| formula | case | theory | remark | initial-state Zn 1s binding-energy shift (relative to its element's mean in the defect-free film) [eV] | initial-state Zn 1s binding-energy shift (relative to the same atom without the defect) [eV] |
|---|---|---|---|---|---|
| non-crystalline In-Zn oxide of metal composition In:Zn = 1:3 | Zn atom (bonded to 4 O; 3.61 Å from the defect) at interstitial H (charge -1; as H on metal; nearest metals Zn at 1.6 Å, Zn at 1.9 Å, In at 2.2 Å, Zn at 3.0 Å and Zn at 3.1 Å) | r2SCAN meta-GGA | not checked against measurements; a learned potential made the glass; usually not the lowest form at this charge; without the cell's charged background, about 0.2 eV higher per unit of positive charge; with the core hole its sign may differ | 0.09 | -0.05 |
| amorphous Ga-Zn oxide (Ga:Zn = 1:2) | Zn atom (neighbours O at 1.86, 1.99 and 2.07 Å; H at 1.67 Å; nearest metal Zn at 2.56 Å; 1.67 Å from the defect) at an O vacancy holding two H (charge 0; as two H on metals; the missing O was bonded to 1 Ga and 3 Zn; nearest metals Zn at 2.0 Å, Ga at 2.2 Å, Zn at 2.3 Å, Zn at 2.3 Å and Ga at 3.3 Å) | r2SCAN meta-GGA | not checked against measurements; a learned potential made the glass; with the core hole its sign may differ | 0.87 | 0.63 |